First-principles data

r²SCAN gives an O atom (bonded to 1 In, 1 Ga and 1 Zn; 3.18 Å from the defect) at interstitial H (charge -1; as H on metal; nearest metals In at 1.7 Å, Zn at 2.8 Å, Ga at 3.6 Å and Ga at 3.8 Å) in low-density a-InGaZnO$_4$ model with ρ = 4.75 g·cm⁻³ (remark: not checked against measurements; a learned potential made the glass; usually not the lowest form at this charge; without the cell's charged background, about 0.2 eV higher per unit of positive charge; with the core hole its sign may differ) an initial-state chemical shift of the O 1s binding energy from its mean in the defect-free film of -0.19 eV and an initial-state contribution to the O 1s binding energy shift, referenced to the same atom with no defect present of -0.19 eV.

r²SCAN predicts that an O atom (bonded to 2 In and 1 Ga; 3.03 Å from the defect) at interstitial H (charge -1; as a hydroxyl; nearest metals Ga at 2.3 Å, Ga at 2.8 Å, In at 2.9 Å, Zn at 2.9 Å and In at 3.3 Å) in amorphous In-Ga-Zn oxide (In:Ga:Zn = 2:2:1) (remark: not checked against measurements; a learned potential made the glass; metals trap two of the electrons, and in HSE06 such forms are almost never as stable as charge +1; includes a lasting rearrangement of the glass; without the cell's charged background, about 0.2 eV higher per unit of positive charge; with the core hole its sign may differ) has an initial-state chemical shift of the O 1s binding energy from its mean in the defect-free film of 0.14 eV and an initial-state contribution to the O 1s binding energy shift, referenced to the same atom with no defect present of -0.12 eV.

r²SCAN gives an O atom (bonded to 1 In, 1 Ga and 1 Zn; 3.10 Å from the defect) at an O vacancy (charge 0; the missing O was bonded to 3 Ga; nearest metals Ga at 1.4 Å, Ga at 1.6 Å, Ga at 2.1 Å, Ga at 2.8 Å and Ga at 3.4 Å) in amorphous mixed oxide of indium, gallium and zinc in the atomic proportions 1:4:1 (remark: not checked against measurements; a learned potential made the glass; with the core hole its sign may differ) an initial-state chemical shift of the O 1s binding energy from its mean in the defect-free film of -0.05 eV and an initial-state contribution to the O 1s binding energy shift, referenced to the same atom with no defect present of 0.16 eV.

r²SCAN gives an O atom (bonded to 2 Ga and 1 Zn; 3.20 Å from the defect) at interstitial H (charge -1; as a hydroxyl; nearest metals Ga at 2.4 Å, In at 2.5 Å, In at 2.6 Å, Zn at 2.7 Å and In at 3.0 Å) in amorphous mixed oxide of indium, gallium and zinc in the atomic proportions 2:1:1 (remark: not checked against measurements; a learned potential made the glass; it may ionize in a larger cell; metals trap two of the electrons, and in HSE06 such forms are almost never as stable as charge +1; without the cell's charged background, about 0.2 eV higher per unit of positive charge; with the core hole its sign may differ) an initial-state chemical shift of the O 1s binding energy from its mean in the defect-free film of 0.30 eV and an initial-state contribution to the O 1s binding energy shift, referenced to the same atom with no defect present of -0.05 eV.

r²SCAN gives an O atom (bonded to 3 In and 1 Zn; 3.30 Å from the defect) at an O vacancy (charge 0; the missing O was bonded to 2 In and 1 Zn; nearest metals Zn at 1.7 Å, In at 1.7 Å, In at 2.1 Å, In at 3.2 Å and In at 3.4 Å) in amorphous In-Zn oxide (In:Zn = 1:1) (remark: not checked against measurements; a learned potential made the glass; with the core hole its sign may differ) an initial-state chemical shift of the O 1s binding energy from its mean in the defect-free film of 0.00 eV and an initial-state contribution to the O 1s binding energy shift, referenced to the same atom with no defect present of 0.03 eV.

r²SCAN predicts that an O atom (bonded to 2 In and 2 Zn; 2.47 Å from the defect) at interstitial H (charge -1; as a hydroxyl; nearest metals Zn at 2.4 Å, In at 2.5 Å, Zn at 2.6 Å, In at 2.6 Å and Zn at 2.8 Å) in In-Zn-O in the amorphous phase (In:Zn at. ratio 1:3) (remark: not checked against measurements; a learned potential made the glass; metals trap two of the electrons, and in HSE06 such forms are almost never as stable as charge +1; includes a lasting rearrangement of the glass; without the cell's charged background, about 0.2 eV higher per unit of positive charge; with the core hole its sign may differ) has an initial-state chemical shift of the O 1s binding energy from its mean in the defect-free film of -0.20 eV and an initial-state contribution to the O 1s binding energy shift, referenced to the same atom with no defect present of -0.10 eV.

r²SCAN gives an O atom (bonded to 2 In and 1 Ga; 3.43 Å from the defect) at an O vacancy holding one H (charge -1; as H on metal; the missing O was bonded to 1 In and 2 Zn; nearest metals Zn at 1.6 Å, Zn at 1.9 Å, In at 2.0 Å, Zn at 3.0 Å and Zn at 3.1 Å) in amorphous mixed oxide of indium, gallium and zinc in the atomic proportions 1:1:2 (remark: not checked against measurements; a learned potential made the glass; it may ionize in a larger cell; metals trap two of the electrons, and in HSE06 such forms are almost never as stable as charge +1; without the cell's charged background, about 0.2 eV higher per unit of positive charge; with the core hole its sign may differ) an initial-state chemical shift of the O 1s binding energy from its mean in the defect-free film of -0.37 eV and an initial-state contribution to the O 1s binding energy shift, referenced to the same atom with no defect present of -0.11 eV.

r²SCAN predicts that an O atom (bonded to 2 Ga and 1 Zn; 2.56 Å from the defect) at an O vacancy holding one H (charge -1; as H on metal; the missing O was bonded to 1 Ga and 3 Zn; nearest metals Ga at 1.6 Å, Zn at 1.6 Å, Ga at 2.0 Å, Ga at 3.2 Å and Ga at 3.3 Å) in amorphous mixed oxide of indium, gallium and zinc in the atomic proportions 1:3:2 (remark: not checked against measurements; a learned potential made the glass; it may ionize in a larger cell; metals trap two of the electrons, and in HSE06 such forms are almost never as stable as charge +1; without the cell's charged background, about 0.2 eV higher per unit of positive charge; with the core hole its sign may differ) has an initial-state chemical shift of the O 1s binding energy from its mean in the defect-free film of -0.23 eV and an initial-state contribution to the O 1s binding energy shift, referenced to the same atom with no defect present of -0.32 eV.